Computed values

Crystal & System & Theory & Remark & Result \\
\hline
0.5 ML O(3-fold hollow)/Mo(110)-(2×1) & N atom (in C2H6N; bonded to 2 C, and to 2 Mo of the surface) of the adsorbed product of the step Ti(NMe2)4 → Ti(NMe2)3* + NMe2*, coverage 0.89 per nm² & r2SCAN ΔSCF on r2SCAN+rVV10 geometries & its lab check passed, but had no case like this; the product may have lower forms & N 1s binding energy (referenced to the Fermi level, calibrated to one measured line) 398.22 eV \\
clean monoclinic ZrO2(-111) slab & N atom (in C9H24HfN3; bonded to 2 C and Hf, and to Zr of the surface; one of 2 alike) of the adsorbed product of the step Hf(NEtMe)4 → Hf(NEtMe)3* + NEtMe*, coverage 0.75 per nm² & r2SCAN ΔSCF on r2SCAN+rVV10 geometries & its lab check passed, but had no case like this; the product may have lower forms & BE(N 1s) relative to E_vac of the surface prior to adsorption (single-line experimental calibration) 402.93 eV \\
α-cristobalite SiO2(101) slab with single (Q3) silanols at a coverage of 4.9 nm⁻² & N atom (in a molecule with no bond to the surface; bonded to 2 C and Si; accepting an H bond from O) of intact adsorbed SiMe3(NEt2), coverage 0.61 per nm² & HSE06 ΔSCF on r2SCAN+rVV10 geometries & its lab check passed, but had no case like this & BE(N 1s) relative to E_vac of the surface prior to adsorption (single-line experimental calibration) 404.02 eV \\
AlN(0001) with 75% NH2 and 25% NH3 on the top-layer Al sites & surface N atom (bonded to 3 H and Al; donating 2 H bonds to N, donating an H bond to O; 0.1 Å below the adsorbate-free surface's top heavy atom) beside reacted hexafluoroacetylacetone (enol) (split into C5HF6O2 (with no bond to the surface) and H (on N)), coverage 1.00 per nm² & r2SCAN ΔSCF on r2SCAN+rVV10 geometries & its lab check passed, but had no case like this; the slab has an unscreened polarization field; the slab's own field lowers the top's lines by roughly 0.55 eV against the substrate's; other products may be lower & BE(N 1s) relative to E_vac of the surface prior to adsorption (single-line experimental calibration) 403.04 eV; binding energy offset of the nitrogen 1s photoemission peak from the substrate's own peak 2.34 eV; N 1s CLS in the initial-state approximation, relative to the substrate peak 1.21 eV \\